* La4In [I4/m, No. 87]: r2SCAN net spin moment 0.0 μB/atom
* Fe6Al5Ge [P2/m, No. 10]: r2SCAN+DMFT at 600 K with a fixed double counting magnetic-ion PDOS normalized to the total DOS at the poorer DMFT gap edge (0 when the gap is absent or determined by a wide band) 0.00 %
* SiB3 [Imma, No. 74]: r2SCAN density ρ 2.47 g/cm^3, energy relative to competing phases -43 meV atom⁻¹, E_coh 5.85 eV atom⁻¹ [lab value: density 2.52 g/cm³ (orthorhombic)]
* YTiB4 [Pbam, No. 55], double counting: fixed, bands: r2scan, kelvin: 600: r2SCAN+DMFT at 600 K with a fixed double counting, paramagnetic energy gap from paramagnetic DMFT 0.0 eV, DMFT quasiparticle mass enhancement m*/m_b 1.16, DMFT Sommerfeld coefficient per mole of formula units 7.5 mJ/(mol K²), largest long-time local moment (z component, paramagnetic DMFT) 0.17 Bohr magnetons, largest equal-time local moment ⟨m_z²⟩^(1/2) from dynamical mean-field theory (DMFT) 1.52 Bohr magnetons